Formula  Method  Remark  Penetration barrier through the sheet from the landing site [eV]
one Ag atom on free-standing monolayer 1T-HfSe2 with two Se vacancies, one in each face and as close as they can be  HSE06+rVV10 on r2SCAN+rVV10 geometries  not checked against measurements; the empty opening is metastable; leaving the opening costs more  1.07
one Cu atom on free-standing graphene with a single C vacancy whose 3 rim atoms are replaced by N  r2SCAN+rVV10  not checked against measurements; leaving the opening costs more  1.06